When a surface Ta atom (bonded to 10 Ta, and to 2 F of the adsorbate; 0.1 Å above the adsorbate-free surface's top heavy atom; one of 3 alike) beside reacted SF6 (split into FS (on Ta) and 5 × F (on Ta)) on bare (110)-oriented tantalum surface (coverage 0.81 per nm²) is calculated with r²SCAN on r²SCAN+rVV10 geometries (remark: other products may be lower), the Bader charge of Ta (ground state) is 0.31 e and the Bader charge of Ta (with the core hole, counting its charge) is -0.34 e.